Calculations on a neutral C vacancy (4-fold site) in C₂SiTa (space group No. 186) (32-atom host supercell, chemical potentials taken from the elemental phases) with PBEsol yield a ΔE_f of 0.6 eV.
Calculations on the Al₂As₃Ga (112̄0) surface (space group No. 156) (10.0 Å thick film) with r2SCAN+D4 (remark: doubtful: it includes the strain energy of another functional's geometry) yield a surface energy σ of 0.9 J/m².
With PBE, we obtain for the As₂MoNb (100) surface (space group No. 44) (5.0 Å thick film) a work function φ of 4.5 eV.
With HSE06@PBE, we obtain for GaInSe₂ (space group No. 156) a computed smallest direct gap of 0.988 eV.
With PBE, we obtain for a neutral In-on-Al antisite defect in Al₃InP₄ (space group No. 215) (32-atom host supercell, chemical potentials taken from the elemental phases) (remark: doubtful: it includes the strain energy of another functional's geometry) a ΔE_f of 1.0 eV.
With r2SCAN, we obtain for Ba₂CaO₁₂PbTi₄ (space group No. 107) (remark: doubtful) an electron band mass of 0.69 m_0.
Calculations on Cd₂HgSeTe₂ (space group No. 156) with r2SCAN yield a heat of formation of -0.5 eV/atom.
With MACE-MPA-0 (machine-learned potential), we obtain for Ag₂Ni₃Sn₂ (space group No. 12) a cell volume per atom of 18 A^3/atom.
Experimentally, O2Si (amorphous, fused silica) has a band gap of 9.0 eV (298 K). With GLLB-SC, we obtain for β-cristobalite O₂Si (space group No. 122) a computed energy band gap of 10.1 eV.
Calculations on Ba₃HfO₉Ti₂ (space group No. 164) with WC yield an electron band mass of 0.60 m_0.
Calculations on a neutral C interstitial defect in β-Ge₂Mo (space group No. 139) (27-atom host supercell, Ge-rich regime) with PBE yield a ΔE_f of 3.4 eV.
Calculations on K₂NbO₆Ta (space group No. 160) with PBE yield a maximum phonon frequency at Γ (simulation cell) of 872.8 cm-1 and an E_mix (ref. KNbO₃ and KTaO₃, both R3m) of 3.453 meV atom⁻¹.
Calculations on the AsS₂Sb₂ (110) surface (space group No. 12) (14.7 Å thick film) with PBEsol yield a surface energy σ of 0.6 J/m².
With HSE06+D4, we obtain for the CdHgTe₂ (112̄0) surface (space group No. 156) (9.2 Å thick film) a computed smallest direct gap of 1.918 eV.
With PBE+D3(BJ), we obtain for the beta-Ga₂O₃ (100) surface (17.7 Å thick film) an ionisation energy of 6.9 eV.
Calculations on the AlN₃Nb₂ (100) surface (space group No. 12) (9.3 Å thick film) with PBEsol yield a surface energy σ of 2.9 J/m².
Calculations on a neutral C-on-Si antisite defect in C₂SiZr (space group No. 160) (28-atom host supercell, chemical potentials taken from the elemental phases) with LDA (remark: doubtful: it includes the strain energy of another functional's geometry) yield a ΔE_f of 5.3 eV.
Calculations on MoP (space group No. 156) with PBE yield a density of electronic states g(E) within roughly 0.4 eV on either side of the Fermi level of 0.404 states/eV per atom.
With PET-OMAD-S (machine-learned potential), we obtain for AlGa₃N₄ (space group No. 6) a heat of formation of -0.8 eV/atom.
Calculations on an O-for-N substitution (site 4 of 4) in N₄Ta₃W₃ (space group No. 99) (doped with 12.5% oxygen) with r2SCAN yield a density of electronic states g(E) within roughly 0.4 eV on either side of the Fermi level of 0.286 states/eV per atom.
With PBEsol, we obtain for the (010) surface of Li2SbNbO6 (space group Amm2) (6.6 Å film) an ionisation energy of 7.8 eV.
Calculations on an As-for-Se substitution (next to 3 Nb) in NbSe₄W (space group No. 187) (1 in every 16 substituted) with vdW-DF2 (remark: doubtful: it includes the strain energy of another functional's geometry) yield a substitution energy of 1.6 eV.
With HSE06, we obtain for the CuS₂Sc (112̄0) surface (space group No. 156) (9.4 Å thick film) a conduction band minimum below the vacuum level of 3.4 eV.
Calculations on a Sb-for-C substitution in α-cristobalite-like CO₂ (doped with 12.5% antimony) with r2SCAN yield a total magnetization of the cell of 1 Bohr magnetons and a highest spin magnetic moment among all atomic sites of 0.257 Bohr magnetons.
In the lab, Bi2Se2Te (R-3m) shows a formation enthalpy of -128 kJ/mol, or -0.265 eV/atom. Calculations on skippenite (Bi₂Se₂Te) (space group No. 166) with PBE+D3(BJ) yield a heat of formation of -0.3 eV/atom.
Calculations on a sheet of S₅SeSn₃ (space group No. 146) (3L) with PET-OMat-S+D3(BJ) (machine-learned potential) yield a cleaving energy of 0.3 J/m².
Calculations on N₃Nb₂Ta₃Zr (space group No. 8) with PBEsol yield a density of electronic states g(E) within roughly 0.4 eV on either side of the Fermi level of 0.334 states/eV per atom and an E_mix (ref. TaNbN and TaZrN, both P31m) of -10.90 meV atom⁻¹.
Calculations on O₆SnTi₂ (space group No. 21) with rigid-ion Morse (force field) yield a cell volume per atom of 21 A^3/atom.
With PBEsol, we obtain for Nb₃O₆Sr (space group No. 160) a unit cell dimension a of 12.00 Å and a c-axis lattice parameter of 2.827 Å.
Calculations on a neutral Te vacancy (site 2 of 2) in a sheet of MoSeTe (36-atom host supercell, chemical potentials taken from the elemental phases) with optB88-vdW (remark: doubtful: it includes the strain energy of another functional's geometry) yield a ΔE_f of 1.6 eV.
With PBE, we obtain for a neutral H vacancy (site 2 of 3) in CsH₄LiO₅S (space group No. 8) (24 atoms/cell) a computed widest DOS gap near the Fermi level E_F of 4.256 eV and a computed energy gap between occupied and unoccupied states of 0.305 eV.
Calculations on the 2H-GaSb (112̄0) surface (4.3 Å thick film) with PET-OMat-S+D3(BJ) (machine-learned potential) yield a surface energy σ of 0.6 J/m².